DFT-PBEsol gives orthorhombic ordered Cd₀.₅Mg₀.₅S₀.₇₅Se₀.₂₅ (Amm2) a shear sound speed (polycrystalline) of 2.108 km s⁻¹ and a Debye temperature Θ_D from the average sound velocity of 243.7 K. DFT (r2SCAN) gives orthorhombic LuO₃ (Cmcm) ((001) in-plane biaxial strain of +2%, no out-of-plane cell relaxation) (remark: without LO-TO splitting) an ω_max(Γ) of 1179 1/cm. HSE03 predicts that tetragonal Ti₃Cu₂ (I4/mmm) has a cell volume per atom of 14.9 Å^3/atom. OFR2 gives cubic AlTaO₄ (F4̄3m) a ΔE_f of -2.84 eV per atom. DFT-PBEsol gives triclinic ordered Zn₀.₇₅Cd₀.₂₅AsP (P1) a longitudinal sound velocity v_l (polycrystalline) of 4.426 km s⁻¹, a shear sound speed (polycrystalline) of 2.520 km s⁻¹ and a Debye temperature Θ_D from the average sound velocity of 306.1 K. PET-OMAD-S (machine-learned potential) gives trigonal Sc₃N₂ (P3̄m1) a cell volume per atom of 13.7 Å^3/atom. DFT-PBEsol gives monoclinic ordered Mg₀.₇₅Zn₀.₂₅S₀.₅Se₀.₂₅Te₀.₂₅ (Pm) a longitudinal sound velocity v_l (polycrystalline) of 4.659 km s⁻¹, a shear sound speed (polycrystalline) of 2.208 km s⁻¹ and a Debye temperature Θ_D from the average sound velocity of 253.5 K. DFT-PBEsol predicts that orthorhombic ordered Zn₀.₂Cd₀.₈Se₀.₂Te₀.₈ (Imm2) has a shear sound speed (polycrystalline) of 1.637 km s⁻¹ and a Debye temperature Θ_D from the average sound velocity of 173.3 K. rev-vdW-DF2 predicts that hexagonal Ru₃Pd₃Ge₂Si (P6̄) (remark: doubtful: it includes the strain energy of another functional's geometry) has a ΔE_f of -0.14 eV per atom. hybrid DFT (HSE06) predicts that rhombohedral GdYIr₃Ga (R3m) has a calculated E_gap of 0.00 eV. DFT-PBEsol gives tetragonal LiCuGa₂Se₄ (I4̄) (uniaxially strained by +1.5% along [110]) a calculated E_gap of 0.89 eV. DFT-PBEsol predicts that tetragonal Ag₂ZnTiS₄ (I4̄) has a bulk modulus K of 72 GPa.